rhombohedral LaCuO$_3$, Hf$_{\mathrm{Cu}}$ center, 1 out of 8
functional: r2SCAN
DOS near E$_F$ (about ±0.4 eV): 0.250 states/eV per atom

orthorhombic RuCo$_2$Pt$_2$Al$_5$ [Amm2]
functional: SOGGA
DOS near E$_F$ (about ±0.4 eV): 0.382 states/eV per atom

tetragonal Ag$_{12}$Zn$_3$Ga [P4/mmm], C$_{\mathrm{i}}$[0] center, 32-atom supercell
functional: HSE06
remark: doubtful
DOS near E$_F$ (about ±0.4 eV): 0.221 states/eV per atom

trigonal Nb$_2$CSe$_2$ [P$\bar{3}$m1], V$_{\mathrm{Nb}}$[0] center, 35-atom supercell
functional: r²SCAN+rVV10
DOS near E$_F$ (about ±0.4 eV): 0.327 states/eV per atom